First-principles data

At the vdW-DF-cx level, ordered Sr0.5Ca0.5Se0.5S0.5 [No. 99] shows a crystallographic density D_x of 3.76 g/cc and a decomposition energy ΔE_d (compound minus competing phases) of 50 meV/atom. At the r2SCAN level, ScCoNi4 [No. 216] shows a crystallographic density D_x of 7.64 g/cc, an E_coh of 4.76 eV/atom and a D(E_F) of 0.755 per eV per atom. In experiments on LiVO3 (monoclinic, C2/c), the density is 3.0005 g/cm³. According to r2SCAN, LiVO3 [No. 11] (spin-paired calculation) has a crystallographic density D_x of 3.62 g/cc and an E_coh of 5.40 eV/atom. According to r2SCAN, TiVO4 [No. 8] has a crystallographic density D_x of 3.88 g/cc, a decomposition energy ΔE_d (compound minus competing phases) of 15 meV/atom, an E_coh of 6.42 eV/atom and a D(E_F) of 0.21 per eV per atom.